With r²SCAN ΔSCF, we obtain for the nearest metal to an H on metal at an O vacancy holding two H (charge +2) in amorphous multicomponent oxide with In, Ga and Zn cations in a mole ratio of 1:1:2 (remark: not checked against measurements; a learned potential made the glass; without the cell's charged background, about 0.2 eV higher per unit of positive charge; some sites include a lasting rearrangement of the glass) a mean Zn 2p core-level binding-energy shift over 4 Zn sites (relative to the Zn mean in the defect-free film) of 0.38 eV, a min. ΔBE(Zn 2p) (4 Zn sites, vs. mean Zn BE of the defect-free film) of 0.01 eV and a Zn 2p core-level shift (CLS) from the mean Zn 2p BE of the defect-free film, maximum across the 4 sites that are Zn of 0.59 eV.
With ωB97M-V/C-PCM//B3LYP-D4, we obtain for the aqueous cleavage of the Si-O bond of Si(OH)3-OSiH3 (a cluster model of SiO2) by water (helped by NH4⁺) (3 further explicit waters, etchant at 1 mol/L, associative path) (remark: this method missed its lab check) a ΔG of the reactant complex vs. separated reactants (25 °C) of 17.4 kJ mol⁻¹, a Gibbs free energy of the first intermediate (adduct) relative to the separated reactants at 25 °C of 97.0 kJ mol⁻¹, a relative free energy at 25 °C of the adduct formed as the second intermediate, with the sum of the isolated reactants set to zero of 82.9 kJ mol⁻¹ and a G_rel of the product complex (25 °C, reference: infinitely separated reactants) of 35.9 kJ mol⁻¹.
Calculations on the ligand transfer O* + SO2Cl2 → O-SO2Cl* + Cl*, which hands Cl to a top Ti atom (originally bonded to 5 O) on pristine rutile TiO2(110) (1.15 nm² cell) with r²SCAN+rVV10 (remark: sensitive to the slab's thickness) yield an equilibrium length of the newly formed Cl-Ti bond in the optimized product structure of 2.21 Å and an equilibrium length of the newly formed S-O bond in the optimized product structure of 1.51 Å.
Calculations on Cu(CF3C(O)CC(CF3)O)(cod) adsorbed on Cu(111) (cod: 1,5-cyclooctadiene) with rev-vdW-DF2 (remark: some starts fell apart, so it may be short-lived) yield a shortest adsorbate-surface Cu-Cu bond length of 2.47 Å, a shortest adsorbate-to-substrate C–Cu bond distance of 2.05 Å, a shortest adsorbate-to-substrate O–Cu bond distance of 1.96 Å, a length of the longest Cu-C bond within the adsorbed species of 2.33 Å, a longest C–C bond in the adsorbed species of 1.56 Å and a Cu–O bond distance in the adsorbate of 2.20 Å.
With rev-vdW-DF2, we obtain for splitting of chemisorbed SiH2Cl into adsorbed SiHCl and a hydrogen adatom on Si-terminated NiSi2(111) a silicon-hydrogen distance in the activated complex (bond being broken) of 1.74 Å, a TS imaginary mode frequency with a frozen slab (absolute value) of 84 cm⁻¹, a net atomic Bader charges summed over the adsorbate in the transition state of -0.38 e and a zero-point energy correction to the forward activation energy of -0.06 eV.
Calculations on the gas-phase ligand exchange TiCpCl3 + AlH3 → TiHCpCl2 + AlH2Cl with ωB97M-V//ωB97X-D3(BJ) (remark: not checked against measurements) yield a H(TS) − ΣH(isolated starting reactants) at 298 K for step 2 of 2 on the singlet path of -75.3 kJ mol⁻¹.
Calculations on the reaction Cl(g) + H* → HCl(g) (abstraction by a radical) at a surface Ge atom next to Si on H-covered Si(001)-2×1 (2.36 nm² cell) with HSE06-D3(BJ)//r²SCAN+rVV10 (remark: not checked against measurements) yield an E(separated products) − E(separated reactants) of -1.38 eV, an E(adsorbed products) − E(separated reactants), before desorption of -1.64 eV and a desorption energy of the gaseous product of 0.26 eV.
Experimentally, W (bcc, Im-3m) at ambient pressure has a = 3.16 Å (298 K). Calculations on W (space group Im-3m) (under a constant hydrostatic pressure of 8 GPa) with GGA-PBEsol yield a lattice constant a of 3.129 Å.
Calculations on wurtzite AlN with Sc on 16.7% of the cation sites ((0001) film at -1% biaxial strain, one quasi-random Al40Sc8N48 cell) with r²SCAN+rVV10 yield an average Bader charge per Al atom of 2.50 e, an average Bader charge per Sc atom of 1.88 e and an average Bader charge per N atom of -2.39 e.
Calculations on perovskite SrHfO3:Ca (4 Ca_Sr per 8 f.u.) (one quasi-random cell, stress-free, space group Pm) with GGA-PBEsol (remark: not checked against measurements) yield a lowest optical phonon frequency at q = 0 (40-atom cell, no non-analytic correction) of 62 cm⁻¹ and a frequency of the hardest optical Γ mode in the 40-atom cell with no LO-TO correction of 800 cm⁻¹.
Calculations on single W atom on suspended single-layer GaSe with one V_Se in the top face (where it lands from below) with r²SCAN+rVV10 yield a QTAIM charge of W of 0.89 e, a Hirshfeld magnetic moment of W of 1.40 Bohr magnetons, a N↑ − N↓ of 2 Bohr magnetons, a d_min(W–Se) of 2.45 Å and a d_min(W–Ga) of 2.47 Å.
Calculations on the reaction Ir(C2H4)2(acac)* + H* → Ir(C2H4)2* + Hacac* on Ir(111) (Hacac: acetylacetone (enol), acac: acetylacetonate) with harmonic transition-state theory on r²SCAN+rVV10//rev-vdW-DF2 (remark: the same calculation in rev-vdW-DF2 missed its lab check on barriers; only an estimate, as no saddle converged) yield a log10 of the forward rate constant in s⁻¹ at 200 °C, per site at unit coverages of 8.8, a log10 of the forward rate constant in s⁻¹ at 300 °C, per site at unit coverages of 9.7, a log10 of the forward rate constant in s⁻¹ at 400 °C, per site at unit coverages of 10.4 and a common logarithm of the rate constant of the back reaction in s⁻¹ per site, at 300 °C and unit coverages of 5.0.
With RPBE//r²SCAN+rVV10, we obtain for the reaction H(surface) + 1/2 F2(g) → F(surface) + 1/2 H2(g) on silicon (110), monolayer hydrogen-terminated (one H per top Si atom), after 2.4 H per nm² are replaced by fluorine (1.25 nm² cell) (remark: r2SCAN+rVV10 missed its lab check on metals) a mean ΔE_rxn from zero up to this coverage of -3.54 eV.
Calculations on wz-AlN with a cation-site Ga concentration of 8.33% (stress-free, one quasi-random Al44Ga4N48 cell) with HSE (remark: the same calculation in r2SCAN+rVV10 missed its lab check) yield a piezoelectric coupling coefficient kt^2 of 6.2 %.
Calculations on the reaction Al* + F* + SiBr4(g) → AlBr* + SiFBr3(g) at a top Al atom (originally bonded to 3 F and 3 O) on α-Al2O3(0001) slab with a fluorinated surface holding 10.2 F per nm² (in a rebuilt form of the surface, 1.37 nm² cell) with ωB97M-V//r²SCAN+rVV10 (remark: not checked against measurements; the starting site has a lower form; the surface has many rebuilt forms, and lower ones may exist) yield an energy change on ligand uptake of -0.30 eV.
Calculations on the reaction Cl* + H* → HCl(g) (recombinative desorption) at two neighbouring rebonded atoms at a step's foot (Ge-Cl and Ge-H) on otherwise Cl-covered Si(001)-(2×1) with SB steps (rebonded) (4.73 nm² cell) with HSE06-D3(BJ)//r²SCAN+rVV10 with a CCSD(T) cluster correction (remark: r2SCAN+rVV10 missed its lab check on barriers; a state with two lone dangling bonds may have a lower, spin-polarized form; the saddle may be that of another motion) yield an activation barrier of 1.97 eV and a reverse barrier height with respect to the products in their adsorbed state of 0.06 eV.
With PBE0-D3(BJ) on r²SCAN+rVV10 geometries, we obtain for one triplet O2 molecule in organosilica glass (SiCOH) with Si:CH3 = 3:1 (model composition Si30C10O55H30) (at one cell's lowest site, centred 2.56 Å from the nearest atom of the undisturbed glass, closest contact O to H 2.65 Å) (remark: not checked against measurements; the glass is a bond-switching model; the search can miss sites where the gas takes an electron or reacts) an energy of solution from the gas phase (negative if energetically favourable) of -0.19 eV.
With r²SCAN+rVV10, we obtain for (cyclopentadienyl)trimethoxohafnium adsorbed on a full inhibitor layer of bis(dimethylamino)dimethylsilane (bound by SiMe2(NMe2)2 + H* → SiC4H12N* + C2H7N; 1.7 per nm²) on amorphous HfO2 with 6.7×10¹⁴ OH/cm² (1.19 nm² cell) (remark: not checked against measurements; one patch of a glass that a learned potential made) a molecular adsorption energy (negative if bound) of -0.85 eV.
Calculations on an O atom (bonded to 1 In, 2 Ga and 1 Zn; 3.89 Å from the defect) at interstitial H (charge -1; as a hydroxyl; nearest metals Zn at 2.5 Å, In at 2.7 Å, In at 2.8 Å, Ga at 2.9 Å and Zn at 2.9 Å) in amorphous multicomponent oxide with In, Ga and Zn cations in a mole ratio of 2:2:1 with r²SCAN (remark: such values missed their lab check; a learned potential made the glass; it may ionize in a larger cell; metals trap two of the electrons, and in HSE06 such forms are almost never as stable as charge +1; includes a lasting rearrangement of the glass) yield a ¹⁷O quadrupole coupling C_Q (eQV_zz/h) of -1.52 MHz and an asymmetry parameter η of the electric field gradient tensor of 0.34.
Calculations on few-layer MoS2 with 4 layers stacked as AbA–CaC–AbA–BcB (sites lettered from the bottom, anions in capitals) with optB86b-vdW (remark: not checked against measurements) yield a vdW gap d_vdW between layers 1 and 2 from the bottom (atomic plane to atomic plane) of 3.037 Å, a vdW gap d_vdW between layers 2 and 3 from the bottom (atomic plane to atomic plane) of 3.036 Å and a vdW gap d_vdW between layers 3 and 4 from the bottom (atomic plane to atomic plane) of 3.037 Å.
With r²SCAN-D4//ωB97X-D3(BJ), we obtain for the CoO⁺ + I + 2e⁻ channel in electron ionization of gaseous CoOI (remark: not checked against measurements) a reaction threshold energy from thermochemistry at 0 K of 11.68 eV.
With HSE06-D3(BJ)//r²SCAN+rVV10, we obtain for the reaction pyrrole → NC4H4* + H* (by N-H scission, opening one of the surface's Si-O bonds) on amorphous SiO2 with 4.1×10¹⁴ OH/cm² (1.45 nm² cell) (remark: not checked against measurements; one patch of a glass that a learned potential made; the slab has a lower form) a reaction energy to the adsorbed products, relative to the separated reactants of -0.01 eV.
Calculations on interstitial Zn (Zn_{i}) diffusion in monoclinic Ga2O3 (path: the lowest for long-range travel along one line, charge +2) with GGA-PBEsol (remark: a rival form or path lies close; an unconfirmed saddle; not checked against measurements) yield a ΔP_min, lowest principal value of the transition-state elastic dipole tensor less the orientational average of the ground-state one (P > 0 for expansion) of -13.5 eV, an intermediate principal value of the saddle-point elastic dipole tensor relative to the orientation-averaged ground state (positive = expansive) of -2.5 eV and a largest principal value of the saddle-point elastic dipole tensor relative to the orientationally averaged ground-state dipole tensor (positive for lattice expansion) of 3.9 eV.
Calculations on orthorhombic TaNiB (space group Cmcm, no. 63) (r2SCAN structure, axes c < a < b) with r²SCAN yield a ⟨vF⟩ of 4.42 ×10⁵ m/s.